First-principles data

When substitutional Cl at the O site in a-InGaZnO with In:Ga:Zn = 3:1:1 (O site originally coordinated by three Zn (1.96, 2.06, 2.14 Å) and one In (2.08 Å)) is calculated with HISS (remark: a learned potential made the glass; not checked against measurements; one site in one model), the Fermi level, counted upwards from the conduction band minimum, at which the ion takes two electrons and parts into a neutral O vacancy and a distant ion (charge +1) is 0.60 eV.
When F-doped amorphous Ga-Zn-O (one F_O, Ga:Zn = 1:5) (at an O site with original Zn–O bond lengths of 1.93, 1.95, 1.95 and 2.02 Å) is calculated with HISS (remark: a learned potential made the glass; not checked against measurements; one site in one model), the Fermi level, counted upwards from the conduction band minimum, at which the ion takes two electrons and parts into a neutral O vacancy and a distant ion (charge +1) is -0.32 eV.
We ran DD-PBE0 on F on O's site in amorphous In-Ga oxide (In:Ga = 2:1) (at an O site originally bonded to Ga at 1.90 Å, In at 2.03 Å, In at 2.18 Å) (remark: a learned potential made the glass; not checked against measurements; one site in one model) and found that its Fermi level, counted upwards from the conduction band minimum, at which the ion takes two electrons and parts into a neutral O vacancy and a distant ion (charge +1) is 0.64 eV.
We ran DFT-HSE06 on a substitutional fluorine impurity (F_O) in amorphous In₂O₃ (per-site values, averaged) (remark: a learned potential made the glass; not checked against measurements; the sites that gave a value needn't be typical; some of the neutral vacancies are shallow in r2SCAN, and may ionise in a larger cell) and found that its Fermi level, counted upwards from the conduction band minimum, at which the ion takes two electrons and parts into a neutral O vacancy and a distant ion (charge +1) is 0.91 eV.
When the Cl_O defect in melt-quenched amorphous InGaZnO₄ (quench rate: 270 K/ps) (4-fold O site, pre-defect distances 1.87/1.98 Å to Zn and 2.08/2.22 Å to In) is calculated with HSE06 (relaxed in HSE06) (remark: a learned potential made the glass; not checked against measurements; one site in one model; includes a lasting rearrangement of the glass), the Fermi level, counted upwards from the conduction band minimum, at which the ion takes two electrons and parts into a neutral O vacancy and a distant ion (charge +1) is 0.50 eV.
We ran HISS on Cl-doped amorphous Ga-Zn-O (one Cl_O, Ga:Zn = 1:1) (at the oxygen site bound to gallium at 1.85 and 1.89 Å and to zinc at 1.97 Å before defect formation) (remark: a learned potential made the glass; not checked against measurements; one site in one model) and found that its Fermi level, counted upwards from the conduction band minimum, at which the ion takes two electrons and parts into a neutral O vacancy and a distant ion (charge +1) is -0.51 eV.
When substitutional F at the O site in a-InGaZnO with In:Ga:Zn = 1:1:2 (at the oxygen site bound to gallium at 1.80 and 1.88 Å and to zinc at 1.96 Å before defect formation) is calculated with DD-PBE0 (remark: a learned potential made the glass; not checked against measurements; one site in one model), the Fermi level, counted upwards from the conduction band minimum, at which the ion takes two electrons and parts into a neutral O vacancy and a distant ion (charge +1) is -0.13 eV.
When substitutional F at the O site in a-InGaZnO with In:Ga:Zn = 1:4:1 (at the oxygen site bound to gallium at 1.81 and 1.91 Å and to indium at 2.12 Å before defect formation) is calculated with DFT-HSE06 (remark: a learned potential made the glass; not checked against measurements; one site in one model), the Fermi level, counted upwards from the conduction band minimum, at which the ion takes two electrons and parts into a neutral O vacancy and a distant ion (charge +1) is 0.61 eV.
We ran HISS on Cl-doped amorphous In-Zn-O (one Cl_O, In:Zn = 1:1) (O site originally coordinated by Zn (1.95 Å) and two In (2.05 and 2.11 Å)) (remark: a learned potential made the glass; not checked against measurements; one site in one model; includes a lasting rearrangement of the glass) and found that its Fermi level, counted upwards from the conduction band minimum, at which the ion takes two electrons and parts into a neutral O vacancy and a distant ion (charge +1) is 0.60 eV.